DFT results

CaRu2O6 (P-31m) / DFT (r2SCAN) / rigidity modulus: 49 GPa / elastic modulus (E): 129 GPa